Calculated properties

Within PBEsol+D3(BJ)-ATM, SnAu8(100) surface (space group I4/mmm, #139) (8.8 Å film) is found to have a specific surface energy of 1.62 J/m2.